DFT results

Crystal  Theory  Interfacial energy [J m-2]
TaAl3 on ZnO(000-1)  r²SCAN  -2.81
Ti₃AlC₂ on SiGe (001)  r²SCAN  -0.66